OsO₄ [I4̄2m] by r2SCAN+rVV10 → ab-plane effective electron mass 2.4 m_0, electron effective mass along c 1.6 m_0
Rb₄B₉S₉ [P1̄] by r2SCAN → electron effective mass m* along a direction tilted 16° from the reciprocal axis a* 1.3 m_0, effective mass mn* for electrons 15° away from the c axis 2.3 m_0, effective electron mass along a direction 7° from [010] 5.6 m_0
C₁₄H₁₂ClNO₃S [P1̄] by r2SCAN+rVV10 → electron effective mass me* at 16° to [110] 3.5 m_0, electron effective mass me* at 10° to [11̄0] 10 m_0
Rb₅SbO₅ [C2] by r2SCAN → effective mass mn* for electrons 4° away from the c axis 0.41 m_0, electron effective mass m* along a direction tilted 4° from the reciprocal axis a* 0.42 m_0, electron effective mass along [010] 0.50 m_0
NaAg₂YBr₆ [R3] by r2SCAN+rVV10 → ab-plane effective electron mass 0.36 m_0, electron effective mass along c 0.40 m_0
MgMo₂O₄ [Cm] by r2SCAN+U → electron effective mass along [010] 1.6 m_0, electron effective mass along [100] 2.3 m_0
SrCuTaS₄ [P2₁/m] by r2SCAN+rVV10 → electron effective mass me* at 2° to [101̄] 1.3 m_0, electron effective mass me* at 20° to [101] 2.3 m_0, electron effective mass along [010] 3.4 m_0
C₆H₈Cl₂N₂O₂Zn [Pc] by r2SCAN+rVV10 → electron effective mass along [010] 8.4 m_0, electron effective mass me* at 25° to [101] 11 m_0, electron effective mass me* at 14° to [101̄] 17 m_0
LiHg₂IO₆ [R3̄] by r2SCAN → ab-plane effective electron mass 0.29 m_0, electron effective mass along c 0.35 m_0
NaIF₆ [R3̄] by r2SCAN → ab-plane effective electron mass 4.3 m_0, electron effective mass along c 3.4 m_0
MgHgSe₂ [Cm] by r2SCAN+rVV10 → effective mass of electrons in the [101] direction 0.069 m_0, effective mass of electrons in the [101̄] direction 0.18 m_0, electron effective mass along [010] 0.23 m_0
C₁₄H₁₈Cl₂CrN₂ [P1̄] by r2SCAN+rVV10 → electron effective mass me* at 14° to [11̄1] 3.1 m_0, effective electron mass at 25° to the ab-plane normal 3.8 m_0, electron effective mass me* at 19° to [110] 5.7 m_0
TlCo2PaO6 [Cmcm] by r2SCAN+U → electron effective mass along [010] 36 m_0
RbCeAgSe₃ [Cmcm] by r2SCAN+rVV10 → electron effective mass along [100] 43 m_0
Li₁₂Mn₂O₉ [P1] by r2SCAN+U → effective electron mass at 6° to the a direction 4.8 m_0, electron effective mass me* at 16° to [011̄] 33 m_0, electron effective mass me* at 28° to [11̄1̄] 42 m_0
Cs₄Rb₂BiAs [P6̄m2] by r2SCAN+rVV10 → ab-plane effective electron mass 0.20 m_0, electron effective mass along c 0.16 m_0